- LiTlRuH6 (P312): PET-OMat-S (machine-learned potential) bulk modulus K 35 GPa
- SnHf2Mg (P4/mmm): GGA-PBEsol bulk modulus K 98 GPa
- BeBaSbH (P3m1): GGA-PBEsol bulk modulus K 50 GPa
- InBi (P4/mmm): GGA-PBEsol bulk modulus K 48 GPa
- NbLiSeO6 (R3): PET-OMat-S (machine-learned potential) bulk modulus K 121 GPa
- ZnNa4AsP (R3m): PET-OMat-S (machine-learned potential) bulk modulus K 23 GPa
- Ga2In2AsSb3 (Pmm2): SevenNet-0 (machine-learned potential) bulk modulus K 40 GPa
- Al6CdZn2W3 (Fmmm): PET-OMat-S (machine-learned potential) bulk modulus K 142 GPa
- CrNaCsCl6 (P312): SevenNet-0 (machine-learned potential) bulk modulus K 17 GPa
- Al2B2NAs3 (Cm): MACE-MPA-0 (machine-learned potential) bulk modulus K 52 GPa
- WNbO4 (P-42_1m): GGA-PBEsol bulk modulus K 269 GPa
- Zn2RhV5 (P-4m2): GGA-PBEsol bulk modulus K 197 GPa